| crystal | symmetry | case | functional | remark | result |
|---|---|---|---|---|---|
| Ag2GeF6 | P21/c | p-type conduction | HSE06 with spin–orbit coupling | The holes are so heavy that they may hop rather than move in bands, which the calculation assumes | S (300 K, doping 1e+18 cm⁻³) 838 uV/K; S (300 K, doping 1e+19 cm⁻³) 639 uV/K; S (300 K, doping 1e+20 cm⁻³) 441 uV/K; S (300 K, doping 1e+21 cm⁻³) 242 uV/K |
| KSrCO3F | P-6m2 | - | r2SCAN | signs depend on the cell's orientation | ionic part of the EO coefficient r22 -3.49 pm/V |